Calculations on BaNiAl₄O₈ in Imm2 with r²SCAN yield a calculated k-mesh bandgap (can be wider than the actual bandgap, values under 0.1 eV given as 0) of 1.30 eV.
With r²SCAN, we obtain for HfSnS₄ in P3̄m1 (+0.8% uniaxial strain along [11-20]) a hole effective mass mh* harmonically averaged over directions of 0.916 m₀.
Calculations on InGe₂TaTe₈ in Cm (+1.5% uniaxial strain along [010], other dimensions held) with rev-vdW-DF2 yield an average DOS within approximately ±0.4 eV of the Fermi level of 0.360 states/eV per atom, a ΔE vs. the undeformed cell of 1.130 meV atom⁻¹ and a uniaxial stress (tension positive) of 0.930 GPa.
With MACE-MPA-0 (machine-learned potential), we obtain for Ca₂SiO₄ in P3̄m1 an energy relative to the Pnma phase of 139.3 meV atom⁻¹.